First-principles data

CuGaCl4 (I-4, tetragonal); r2SCAN (remark: without LO-TO splitting); highest-frequency Γ mode without LO–TO splitting: 358 cm-1
Ca2BiSb2 (Immm); PBEsol (remark: without LO-TO splitting); highest-frequency Γ mode without LO–TO splitting: 184 cm-1
Hf2VNbN4 (P3m1, trigonal); PBEsol (remark: without LO-TO splitting); highest-frequency Γ mode without LO–TO splitting: 666 cm-1
BaFeRhP2 (I-4m2, tetragonal), +1% [001] uniaxial strain; r2SCAN (remark: without LO-TO splitting); highest-frequency Γ mode without LO–TO splitting: 400 cm-1
Cu3Au-type PtCu3, under biaxial strain of +1.2% in the (001) plane; SevenNet-0 (machine-learned potential) (remark: without LO-TO splitting); highest-frequency Γ mode without LO–TO splitting: 214 cm-1
CsK2F3 (P-3m1, trigonal); N12 (remark: without LO-TO splitting); highest-frequency Γ mode without LO–TO splitting: 268 cm-1
IrCo7 (Fm-3m), on the lattice of IrRh7; PET-OMat-S (machine-learned potential) (remark: without LO-TO splitting); highest-frequency Γ mode without LO–TO splitting: 119 cm-1
InCuSnS3 (P2_1/m, monoclinic); SevenNet-l3i5 (machine-learned potential) (remark: without LO-TO splitting); highest-frequency Γ mode without LO–TO splitting: 261 cm-1
ordered HgS0.2Te0.8 (R3m, rhombohedral); Stillinger-Weber (force field) (remark: without LO-TO splitting); highest-frequency Γ mode without LO–TO splitting: 312 cm-1
ordered Sc0.5Al0.5N (P3m1, trigonal), at 5 GPa; r2SCAN (remark: without LO-TO splitting); highest-frequency Γ mode without LO–TO splitting: 709 cm-1
Cu4ZrTe4 (I-42m, tetragonal); PBEsol (remark: without LO-TO splitting); highest-frequency Γ mode without LO–TO splitting: 253 cm-1
Cd2Mg3ZnSe6 (P1, triclinic); MACE-MPA-0 (machine-learned potential) (remark: without LO-TO splitting); highest-frequency Γ mode without LO–TO splitting: 266 cm-1